Within r2SCAN+rVV10, the reaction N-AlMe2* + H → N-AlMe* + CH4 (ligand's removal by a hydrogen atom; following N-H* + AlMe3 → N-AlMe2* + CH4; the grafted Al is bonded to one N and one NH2 of the surface) on AlN(10-10), with one NH2 on each top Al and one H on each top N (0.93 nm² cell) is found to have a Bader atomic charge Q(Al) of the reacting atom in the transition-state structure of 2.27 e, a Bader atomic charge Q(C) of the reacting atom in the transition-state structure of -0.54 e and a Bader atomic charge Q(H) of the reacting atom in the transition-state structure of -0.16 e.
Within PBEsol + dilute-defect thermodynamics, a Rh-on-Si antisite defect in RhSi (space group P2$_1$3) (remark: not checked against measurements) is found to have an apparent defect formation energy at 300 °C, stoichiometric composition of 1.98 eV, an apparent activation energy of defect formation at 300 °C for a 0.2 at.% Rh excess of 0.00 eV and an apparent activation energy of defect formation at 300 °C for a 0.2 at.% Si excess of 4.61 eV.
Ru at an interstitial site in cubic Y$_2$O$_3$ (space group Ia$\bar{3}$) was studied in DD-RSH-CAM (remark: a lower state may be missing; a further charge may be stable; this method missed its lab check), where its lowest charge state that is stable equals -2 e.
Within PBEsol on rescaled r2SCAN geometries, a free-standing 0.49 nm thick (110) film of ZrN (space group Fm$\bar{3}$m) (d = 3 ML, current parallel to [1$\bar{1}$0], T = 300 K) (remark: not checked against measurements) is found to have a ballistic conductance per unit width G/W of 4.93 G₀/nm, a Sharvin conductance per unit cross section G$_{Sh}$/A of 0.792 ×10¹⁵ S/m², a ballistic conductance per unit area relative to bulk of 0.692, a conductivity relative to bulk at the same constant relaxation time of 0.347 and a relative contribution of the majority spin channel to the total ballistic conductance of 64 %.
gaseous [CuH]2 (name: copper monohydride dimer) was studied in ωB97M-V//ωB97X-D3(BJ), where its proportion of Cu 4s character in the extra electron's orbital in the optimised anion structure equals 71 %, its proportion of H 1s character in the extra electron's orbital in the optimised anion structure equals 14 %, its share of the attached electron's orbital in the relaxed anion not accounted for by the isolated atoms' occupied shells equals 11 % and its rms radius of the added electron's orbital at the anion equilibrium geometry equals 2.3 angstrom.
An O atom (bonded to 2 In and 1 Ga; 2.01 Å from the defect) at interstitial H (charge +1; as a hydroxyl; nearest metals Ga at 2.4 Å, Zn at 2.4 Å, In at 3.1 Å, Ga at 3.3 Å and Ga at 3.3 Å) in low-density a-InGaZnO$_4$ model with ρ = 5.24 g·cm⁻³ was studied in r²SCAN (remark: not checked against measurements; a learned potential made the glass; without the cell's charged background, about 0.2 eV higher per unit of positive charge; with the core hole its sign may differ), where its initial-state oxygen 1s core-electron binding energy minus its mean value in the film without defects equals -0.07 eV and its initial-state chemical shift of the O 1s XPS binding energy from the same atom's defect-free value equals 0.30 eV.
Within harmonic transition-state theory on RPBE//rev-vdW-DF2, the reaction Ru(C6H6)(tmm)* → Ru(tmm)* + C6H6* on Ru(0001) (tmm: trimethylenemethane) (remark: the path may rise further; only an estimate, as no saddle converged; the reactant is unbound in this method, so this means little) is found to have a lg(k$_{fwd}$/s⁻¹) at 200 °C of 0.0, a lg(k$_{fwd}$/s⁻¹) at 300 °C of 2.0 and a lg(k$_{fwd}$/s⁻¹) at 400 °C of 3.5.
The reaction [C2H3O2]* + MoCp2H2 → H* + [C2H3O2]MoH(C5H5)2* (MoCp2H2 = bis(cyclopentadienyl)dihydridomolybdenum) at a full inhibitor layer of acetic acid (bound by AcOH + OH* → C2H3O2* + H2O; 5.4 per nm²), less one molecule per cell, on amorphous Al$_2$O$_3$ film surface with an areal OH density of 7.2/nm² (1.11 nm² supercell, gas pressure 10 Pa) was studied in transition-state theory on optB88-vdW//r2SCAN+rVV10 (remark: not checked against measurements; from a constrained structure, not a true saddle; one patch of a glass that a learned potential made; the product can fall back, so it assumes a further step that takes 1 s; the reference layer relaxed to a lower form; the slab has a lower form; with estimated vibrations), where its log10 of the site-normalized net reaction rate in s⁻¹ at 150 °C, with competing channels neglected equals -23.6, its log10 of the site-normalized net reaction rate in s⁻¹ at 250 °C, with competing channels neglected equals -21.7 and its log10 of the site-normalized net reaction rate in s⁻¹ at 350 °C, with competing channels neglected equals -20.5.
Within transition-state theory on rev-vdW-DF2//r2SCAN+rVV10 (no better than guessing on published processes), the initial uptake of tetrakis(dimethylamido)hafnium after the inhibitor aniline (100 Pa; a full layer wherever it stays) on pristine W(110) compared to a-InGaZnO$_4$ with a surface OH density of 6.9 per nm² (precursor pressure at the surface 10 Pa) (remark: this method missed its lab check on sticking probabilities; first steps on ideal surfaces, not a film's selectivity; one patch of a glass that a learned potential made; the slab has a lower form; this approach missed its lab check on selectivity; uptake on InGaZnO4 is rough; uptake on W(110) is rough) is found to have a log10 of the relative uptake rate on W(110) versus InGaZnO$_4$ at 150 °C of 33.9.
Within BEEF-vdW on rescaled rev-vdW-DF2 geometries, subsurface interstitial H under the Rh(111) surface (the most weakly bound atom of an adsorbed layer of 14.2 H atoms/nm² (8 per cell), with the others left on the surface, most stable site 2.15 to 4.3 Å deep) (remark: the same calculation in rev-vdW-DF2 missed its lab check on pure metals) is found to have a ΔE vs. H(ads) of 0.68 eV.
Within rev-vdW-DF2, an ordered monolayer of the phosphonic acid C6H7O3P (R-PO(OH)2 → RPO3H* + H*, R = phenyl, H* on a surface anion) on clean Cu$_2$O(111) (areal density 4.84 nm⁻², 3-molecule supercell) (remark: this kind of calculation missed its lab check; such tilts were far too large; a non-stoichiometric surface may be more stable; not every molecule is bonded to the surface; protons moved, so the layer isn't quite the equation's product; includes a rearrangement of the surface) is found to have an average inclination of the tails to the substrate normal of 14.7 deg.
Within PBEsol ΔSCF on r2SCAN+rVV10 geometries, an N atom (bonded to C and N, and to Ti of the surface) of intact adsorbed 1,2,4-triazole on pristine TiN(100) (coverage 0.86 × 10¹⁴ cm⁻²) (remark: its lab check passed, but had no case like this) is found to have a binding energy of the N 1s photoemission line (zero at the Fermi level, calibrated using one measured line) of 400.48 eV and a ΔBE(N 1s) vs. the substrate peak of 3.05 eV.
polar orthorhombic (Pca21) ZrO2 with Nd on 6.25% of the cation sites and compensating vacancies on 1.56% of the O sites (stress-free, one quasi-random Zr30Nd2O63 cell, single domain, axis 1 the long one and 3 along the polarization as counted from fluorite) was studied in r2SCAN+rVV10, where its clamped-ion piezoelectric constant e33 equals 0.61 C m⁻², its internal-relaxation part of the piezoelectric stress coefficient e33 equals -2.34 C m⁻² and its clamped-ion elastic constant C33 equals 411 GPa.
gaseous Al(CH2SiMe3)Cl2⁻ (doublet, anion of: dichloro(trimethylsilylmethyl)aluminium) was studied in ωB97X-D3(BJ), where its distance between the central Al atom and a coordinating C atom equals 1.990 angstrom, its distance between the central Al atom and a coordinating Cl atom equals 2.214 angstrom, its minimum C-Al-Cl angle equals 107 deg, its maximum C-Al-Cl angle equals 110 deg and its bond angle ∠(Cl–Al–Cl) equals 106 deg.
Within ωB97X-D3(BJ), gaseous WCl2Br3⁻ (triplet, anion of: tribromodichlorotungsten) is found to have a maximum Br-W-Cl angle of 120 deg and a bond angle ∠(Cl–W–Cl) of 120 deg.
Within r2SCAN+rVV10, the reaction Si-O + HF → Si-F + H-O of one molecule with one Si-O bond in phosphosilicate glass with one P to eight Si (modelled as Si32P4O74) (at one 1.6 Å bond picked as typical, with the attacked Si bonded to 4 O, and the leaving O to 2 Si at an angle of 156° to the bond) (remark: this method missed its lab check on reaction energies; the glass is a bond-switching model) is found to have a ΔE$_r$ with respect to the isolated gas molecule and the empty glass host (exothermic if < 0) of 0.06 eV.
Within LAK on r2SCAN geometries, crystalline InGaZnO$_4$ (R3m) at a substitutional W doping level of 3.1×10²¹/cm³ (Zn-site fraction 25%) (periodically doped crystal, Ga and Zn segregated by layer, neutral dopants in a C$_s$ configuration, cell held at the pristine r2SCAN size and shape, no spin-orbit interaction) (remark: not checked against measurements; another form is close in energy, and other methods may prefer it; its carriers are neither clearly free nor bound) is found to have a magnetic moment per dopant atom of 2.93 Bohr magnetons, a μ(W) of 2.05 Bohr magnetons and a mag. moment on the atoms bonded to W of 0.19 Bohr magnetons.
the aqueous equilibrium [HfCl3(OH)3]²⁻ + Cl⁻ + H⁺ ⇌ [HfCl4(OH)2]²⁻ + H2O was studied in PBE0-D3(BJ)/SMD//B3LYP-D4 with no outer waters and a literature proton hydration energy (remark: not checked against measurements, and ωB97M-V/SMD's mean absolute error on binding constants is 8.1 log units), where its log K at 25 °C equals 11.4.
The reaction Ru(tmm)(CO)3 → Ru(tmm)(CO)2* + CO (Ru(tmm)(CO)3 = tricarbonyl(trimethylenemethane)ruthenium) at a full inhibitor layer of butyl(dimethylamino)dimethylsilane (bound by SiMe2(nBu)(NMe2) + H* → SiC6H15* + C2H7N; 2.1 per nm²), less one molecule per cell, on amorphous SiO2 with 4.1 OH per nm² (1.45 nm² cell, gas at 10 Pa) was studied in transition-state theory on HSE06-D3(BJ)//r2SCAN+rVV10 (remark: not checked against measurements; one patch of a glass that a learned potential made; the slab has a lower form; with estimated vibrations), where its log10 of the rate constant from the adsorbed state in s⁻¹ at 250 °C equals -5.8.
Within one-shot HSE06 on r2SCAN+rVV10 orbitals and geometries, a free-standing HfO$_2$ slab (parent phase: non-polar orthorhombic Pbcn, orientation: (111), cation layers: 5) (indexed with a = 4.9 Å, b = 5.7 Å, c = 5.2 Å, coverage of 4 H$_2$O per 48 Å² on each surface) (remark: not checked against measurements) is found to have a formation energy relative to monoclinic P21/c bulk and gas-phase H$_2$O at 0 K of -6.0 meV per cation and a relative energy of the parent bulk polymorph, referenced to bulk monoclinic P21/c of 65.4 meV per cation.
Within r²SCAN, a Zn atom (neighbours O at 1.90, 1.93, 1.99 and 2.00 Å; nearest metal Zn at 2.74 Å; 4.1 Å from the defect) at an O vacancy holding one H (charge 0; as H on metal; the missing O was bonded to 1 Ga and 3 Zn; nearest metals Ga at 1.7 Å, Zn at 2.0 Å, Zn at 2.0 Å, Zn at 2.2 Å and Zn at 3.1 Å) in amorphous ternary oxide containing gallium and zinc in a mole ratio of 1 to 5 (remark: a learned potential made the glass; this form is never the stable one in HSE06) is found to have a s-orbital spin population in the atom's PAW sphere of 0.003 electrons, a p-orbital spin population in the atom's PAW sphere of 0.003 electrons and a local d spin magnetization in the PAW sphere of 0.002 electrons.
Within PBE0-D3(BJ), the gas-phase reaction PtCl2(tmeda) → PtCl2 + tmeda (tmeda: tetramethylethylenediamine) is found to have an interatomic distance from platinum to the nitrogen atom of the leaving ligand in the reactant of 2.089 angstrom, a Σ(Wiberg-Mayer bond orders) to the leaving ligand of 0.75, a Q$_{Bader}$(L), L = leaving ligand, reactant geometry of 0.45 e and a D$_e$ to unrelaxed fragments of 510 kJ mol⁻¹.
Zn/Hf co-substituted wurtzite Al$_{0.75}$Sc$_{0.25}$N with cation-site fractions of 8.33% Zn and 8.33% Hf (stress-free, Al$_{28}$Sc$_{12}$Hf$_4$Zn$_4$N$_{48}$ SQS supercell, one configuration) was studied in r2SCAN+rVV10, where its V/N$_{cation}$ equals 23.41 Å³, its lattice constant ratio (c/a) equals 1.528 and its ⟨u⟩ equals 0.3953.
amorphous Ir$_{20}$Si$_{80}$ (a-Ir$_{20}$Si$_{80}$) (liquid-quenched) was studied in GGA-PBEsol (remark: not fully relaxed; a learned potential made the glass), where its minimum Ir–Ir pair distance r$_{min}$ equals 2.77 angstrom, its minimum Ir–Si interatomic distance equals 2.29 angstrom and its minimum Si–Si pair distance r$_{min}$ equals 2.28 angstrom.